Simulation summary

HSE06 on r²SCAN geometries gives an In atom (neighbours O at 2.06, 2.17, 2.25 and 2.25 Å; nearest metal Zn at 2.94 Å; 3.85 Å from the defect) with the most spin in its sphere at an O vacancy with one H 6.0 Å away (charge 0; as H on metal; the missing O was bonded to 1 In and 2 Ga; the metals nearest to the vacant site are In at 2.0 Å, Zn at 2.2 Å, Ga at 2.5 Å, Ga at 3.0 Å and In at 3.1 Å) in a-InGaZnO (In:Ga:Zn = 2:3:1) (remark: a learned potential made the glass; this form is never the stable one in HSE06) an atomic s spin population ρ_s in the PAW sphere of 0.161 electrons, an on-site p spin magnetisation within the PAW radius of 0.083 electrons and a d spin density integrated over the atom's PAW sphere of 0.011 electrons.

r²SCAN gives a Ga atom (neighbours O at 1.87, 1.88 and 1.90 Å; nearest metal Ga at 2.99 Å; 3.79 Å from the defect) with the most spin in its sphere at an O vacancy holding one H (charge 0; as H on metal; the missing O was bonded to 3 Ga; nearest metals Ga at 2.0 Å, Ga at 2.1 Å, Ga at 2.1 Å, Ga at 3.0 Å and Ga at 3.2 Å) in amorphous-phase Ga2O3 (remark: a learned potential made the glass; this form is never the stable one in HSE06) an atomic s spin population ρ_s in the PAW sphere of 0.177 electrons, an on-site p spin magnetisation within the PAW radius of 0.128 electrons and a d spin density integrated over the atom's PAW sphere of 0.003 electrons.

r²SCAN gives an H atom (neighbours Ga at 1.62 Å (which has 3 O), Zn at 1.81 Å (3 O); nearest O at 2.68 and 2.83 Å) at an O vacancy holding one H (charge 0; as H on metal; the missing O was bonded to 2 Ga and 1 Zn; nearest metals Zn at 1.8 Å, Ga at 2.0 Å, Ga at 2.8 Å, Ga at 3.7 Å and Ga at 4.0 Å) in amorphous InGaZnO4 of low density (5.24 g/cm³) (remark: a learned potential made the glass; this form is never the stable one in HSE06) an atomic s spin population ρ_s in the PAW sphere of 0.002 electrons.

HSE06 on r²SCAN geometries gives a Ga atom (neighbours O at 1.87, 1.87, 1.88 and 1.91 Å; nearest metal Ga at 3.06 Å; 4.56 Å from the defect) at an O vacancy holding one H (charge 0; as H on metal; the missing O was bonded to 2 Ga and 1 Zn; nearest metals Ga at 1.8 Å, Zn at 2.0 Å, Ga at 2.2 Å, Ga at 2.6 Å and Ga at 2.8 Å) in amorphous gallium zinc oxide with an atomic Ga:Zn ratio of 5:1 (remark: a learned potential made the glass; it may ionize in a larger cell; this form is never the stable one in HSE06) an atomic s spin population ρ_s in the PAW sphere of 0.011 electrons, an on-site p spin magnetisation within the PAW radius of 0.007 electrons and a d spin density integrated over the atom's PAW sphere of 0.002 electrons.

HSE06 on r²SCAN geometries gives an O atom (neighbours Ga at 1.83 Å (which has 3 O), Ga at 1.88 Å (4 O), Zn at 2.17 Å (4 O); 3.16 Å from the defect) at an O vacancy holding one H (charge 0; as H on metal; the missing O was bonded to 2 Ga and 2 Zn; nearest metals Ga at 1.8 Å, Ga at 2.0 Å, Zn at 2.1 Å, Zn at 2.7 Å and Zn at 2.8 Å) in amorphous gallium zinc oxide with an atomic Ga:Zn ratio of 2:1 (remark: a learned potential made the glass; this form is never the stable one in HSE06) an atomic s spin population ρ_s in the PAW sphere of 0.006 electrons and an on-site p spin magnetisation within the PAW radius of 0.031 electrons.

HSE06 on r²SCAN geometries predicts that a Ga atom (neighbours O at 1.87, 1.87 and 1.93 Å; H at 1.54 Å; nearest metal In at 2.93 Å; 1.54 Å from the defect) at an O vacancy holding one H (charge 0; as H on metal; the missing O was bonded to 2 In and 1 Ga; nearest metals In at 2.0 Å, Ga at 2.2 Å, Ga at 2.9 Å, In at 3.3 Å and In at 3.6 Å) in amorphous In-Ga oxide (In:Ga = 3:1) (remark: a learned potential made the glass; it may ionize in a larger cell; this form is never the stable one in HSE06) has an atomic s spin population ρ_s in the PAW sphere of 0.007 electrons, an on-site p spin magnetisation within the PAW radius of 0.009 electrons and a d spin density integrated over the atom's PAW sphere of 0.001 electrons.